{"formula": "Co13Ti3", "sg": "P-6m2", "case": "under 8 GPa", "xc": "r2SCAN meta-GGA", "remark": "doubtful", "average DOS within approximately ±0.4 eV of the Fermi level [states/eV per atom]": 0.732, "electron spin polarization in an energy window around E_F [%]": -69.77, "maximum local spin moment [Bohr magnetons]": 1.898}
{"formula": "Co2WNb2Ti", "sg": "I4mm", "case": "biaxially strained by +3% in the (001) plane", "xc": "r2SCAN+SOC", "average DOS within approximately ±0.4 eV of the Fermi level [states/eV per atom]": 1.093}
{"formula": "Pt2NiFe9Mn3", "sg": "Cm", "xc": "HSE06 hybrid DFT", "average DOS within approximately ±0.4 eV of the Fermi level [states/eV per atom]": 0.417, "electron spin polarization in an energy window around E_F [%]": -47.46, "maximum local spin moment [Bohr magnetons]": 3.620}
{"formula": "FeCaSrGeO6", "sg": "I-4m2", "xc": "PBEsol+SOC", "average DOS within approximately ±0.4 eV of the Fermi level [states/eV per atom]": 0.344, "maximum local spin moment [Bohr magnetons]": 2.772, "maximum absolute local orbital moment [Bohr magnetons]": 0.026}
{"formula": "Sn3In6Te11Se", "sg": "Cm", "xc": "r2SCAN+rVV10", "average DOS within approximately ±0.4 eV of the Fermi level [states/eV per atom]": 0.258}
{"formula": "MnPt9Au2", "sg": "P4/mmm", "case": "-1.5% biaxial strain in the (100) plane", "xc": "optB88-vdW", "average DOS within approximately ±0.4 eV of the Fermi level [states/eV per atom]": 0.933, "electron spin polarization in an energy window around E_F [%]": 7.29, "maximum local spin moment [Bohr magnetons]": 3.618}
{"formula": "Nb2TaSi6", "sg": "P1", "xc": "HSE06 hybrid DFT", "average DOS within approximately ±0.4 eV of the Fermi level [states/eV per atom]": 0.255}
{"formula": "Co4V3TaGe4", "sg": "Cc", "xc": "DFT (PBEsol)", "average DOS within approximately ±0.4 eV of the Fermi level [states/eV per atom]": 0.820, "energy difference ΔE with respect to the Pm ordered configuration [meV atom⁻¹]": 2.654}
{"formula": "Lu6Se5", "sg": "C2/m", "case": "biaxially strained by -1.6% in the (001) plane", "xc": "HSE06 hybrid DFT", "average DOS within approximately ±0.4 eV of the Fermi level [states/eV per atom]": 0.448}
{"formula": "BAl5N5Sb", "sg": "P3m1", "xc": "HSE06 hybrid DFT", "average DOS within approximately ±0.4 eV of the Fermi level [states/eV per atom]": 0.085}
{"formula": "ScPtCo2", "sg": "P4/mmm", "case": "spins parallel", "xc": "DFT-LDA", "average DOS within approximately ±0.4 eV of the Fermi level [states/eV per atom]": 1.279, "electron spin polarization in an energy window around E_F [%]": -49.03, "maximum local spin moment [Bohr magnetons]": 1.213}
{"formula": "MnPt6Ni5", "sg": "Immm", "xc": "r2SCAN meta-GGA", "average DOS within approximately ±0.4 eV of the Fermi level [states/eV per atom]": 0.952, "electron spin polarization in an energy window around E_F [%]": -51.58, "maximum local spin moment [Bohr magnetons]": 3.941}
{"formula": "NiCoSi", "sg": "Pnma", "case": "under 5 GPa", "xc": "mTASK", "average DOS within approximately ±0.4 eV of the Fermi level [states/eV per atom]": 0.708}
{"formula": "Mo13Nb3", "sg": "Amm2", "xc": "optB88-vdW", "remark": "doubtful", "average DOS within approximately ±0.4 eV of the Fermi level [states/eV per atom]": 0.540}
{"formula": "Co2GdGe2", "sg": "I4/mmm", "xc": "PBEsol+SOC", "average DOS within approximately ±0.4 eV of the Fermi level [states/eV per atom]": 0.751, "maximum local spin moment [Bohr magnetons]": 6.772, "maximum absolute local orbital moment [Bohr magnetons]": 0.049}
{"formula": "V6ZrHfGe4", "sg": "Amm2", "case": "biaxially strained by +2.4% in the (001) plane", "xc": "HISS", "remark": "doubtful: the average over energy may be far from the value at the Fermi level itself, and can even change the other way", "average DOS within approximately ±0.4 eV of the Fermi level [states/eV per atom]": 0.285}
{"formula": "ZnIr2Fe", "sg": "P4/mmm", "case": "biaxially strained by +2% in the (001) plane", "xc": "DFT (PBEsol)", "average DOS within approximately ±0.4 eV of the Fermi level [states/eV per atom]": 0.888, "maximum local spin moment [Bohr magnetons]": 2.406, "local orbital moment on the most magnetic species [Bohr magnetons]": 0.089, "E(ε) − E(0) [meV atom⁻¹]": 6.874, "average in-plane stress (tensile positive) [GPa]": 4.016}
{"formula": "Co3NiHf8", "sg": "P4/mmm", "case": "biaxially strained by +2.25% in the (001) plane", "xc": "r2SCAN meta-GGA", "average DOS within approximately ±0.4 eV of the Fermi level [states/eV per atom]": 0.837, "electron spin polarization in an energy window around E_F [%]": -2.32, "maximum local spin moment [Bohr magnetons]": 1.455, "E(ε) − E(0) [meV atom⁻¹]": 9.799, "average in-plane stress (tensile positive) [GPa]": 4.031}
{"formula": "W4Te7S", "sg": "Pm", "case": "biaxially strained by -0.75% in the (001) plane", "xc": "rVV10", "average DOS within approximately ±0.4 eV of the Fermi level [states/eV per atom]": 0.286, "E(ε) − E(0) [meV atom⁻¹]": 1.337, "average in-plane stress (tensile positive) [GPa]": -1.214}
{"formula": "Ga5In2PSb6", "sg": "R3m", "case": "keeping the In2Ga5PAs6 lattice", "xc": "DFT (PBEsol)", "average DOS within approximately ±0.4 eV of the Fermi level [states/eV per atom]": 0.089}
{"formula": "CuMn2O4", "sg": "Fd-3m", "case": "spins up-up-down-down", "xc": "SOGGA11", "average DOS within approximately ±0.4 eV of the Fermi level [states/eV per atom]": 0.710, "maximum local spin moment [Bohr magnetons]": 2.472, "E − E(FM start) [meV per Mn atom]": 87.44}
{"formula": "Al7Cu2Pt5", "sg": "Cmmm", "case": "(001) plane strained biaxially by -2.4%, remaining dimensions unchanged", "xc": "SOGGA", "average DOS within approximately ±0.4 eV of the Fermi level [states/eV per atom]": 0.229, "average in-plane stress (tensile positive) [GPa]": -10.95}
{"formula": "Ni3ZrSi2", "sg": "C2/m", "xc": "r2SCAN meta-GGA", "average DOS within approximately ±0.4 eV of the Fermi level [states/eV per atom]": 0.544}
{"formula": "Ti3O", "sg": "R32", "case": "under 8 GPa", "xc": "GFN1-xTB (tight binding)", "average DOS within approximately ±0.4 eV of the Fermi level [states/eV per atom]": 2.899}